Simulation summary

We ran DFT-r2SCAN on Na3SbSeS3 in R3m and found that its mean electronic relative permittivity is 4.545 and its long-wavelength refractive index (mean over directions) is 2.132.

When CdZn3S3Se in R3m is calculated with DFT-PBEsol, the mean electronic relative permittivity is 6.505 and the long-wavelength refractive index (mean over directions) is 2.550.

As measured, KZnF3 (Pm-3m) has an electronic permittivity of 2.34 (cubic perovskite) and a refractive index of 1.53 (at 589 nm). We ran r²SCAN+D3(BJ) on perovskite KZnF3 in Pm-3m and found that its mean electronic relative permittivity is 2.275, its long-wavelength refractive index (mean over directions) is 1.508 and its birefringence (extraordinary less ordinary index) is 0.000.

We ran DFT (LDA) on Li4Zn4AsP3 in P-43m (remark: doubtful) and found that its mean electronic relative permittivity is 10.49 and its long-wavelength refractive index (mean over directions) is 3.238.

When In4Se3S in Pm is calculated with DFT-PBEsol (remark: doubtful), the mean electronic relative permittivity is 13.36 and the long-wavelength refractive index (mean over directions) is 3.655.

When Ag4Br3Cl in Pm-3m is calculated with DFT-PBEsol, the mean electronic relative permittivity is 6.224, the long-wavelength refractive index (mean over directions) is 2.495 and the birefringence (extraordinary less ordinary index) is 0.000.

As measured, BaTiO3 (Pm-3m) has a refractive index of 2.4 (cubic, single crystal, approximate, above Curie point, interferometry). As measured, BaTiO3 (P4mm) has an electronic permittivity of 5.4 and a size of the birefringence of 0.07 (single crystal). When cubic BaTiO3 is calculated with DFT-PBEsol, the mean electronic relative permittivity is 6.793, the long-wavelength refractive index (mean over directions) is 2.606 and the birefringence (extraordinary less ordinary index) is 0.000.

In the lab, GeSe2 (phase not stated) shows a refractive index of 2.83 (at 589 nm, middle principal value). We ran DFT-PBEsol on GeSe2 in P3121 (remark: doubtful) and found that its mean electronic relative permittivity is 11.25 and its long-wavelength refractive index (mean over directions) is 3.353.

When Ba2GaVO6 in Fm-3m is calculated with DFT-PBEsol, the mean electronic relative permittivity is 6.534.

We ran DFT-PBEsol on Na4Li2CdBr8 in I4/mmm and found that its mean electronic relative permittivity is 3.232.

When LiAgCl2 in Pmmn is calculated with DFT-PBEsol, the mean electronic relative permittivity is 4.102 and the long-wavelength refractive index (mean over directions) is 2.025.

We ran DFT-PBEsol on Na4AgCl3Br2 in Immm and found that its mean electronic relative permittivity is 3.153 and its long-wavelength refractive index (mean over directions) is 1.776.

When Ti2N2O in Cmc21 is calculated with DFT-PBE, the mean electronic relative permittivity is 5.993.

When Cs2SnBr3Cl3 in Fmm2 is calculated with DFT-PBEsol, the mean electronic relative permittivity is 3.279 and the long-wavelength refractive index (mean over directions) is 1.811.

When FeSeS in Pmn21 is calculated with DFT-PBEsol (remark: doubtful), the mean electronic relative permittivity is 23.06 and the long-wavelength refractive index (mean over directions) is 4.803.

We ran DFT-PBEsol on K2PdBr4 in P4/mmm (remark: doubtful) and found that its mean electronic relative permittivity is 3.195 and its long-wavelength refractive index (mean over directions) is 1.787.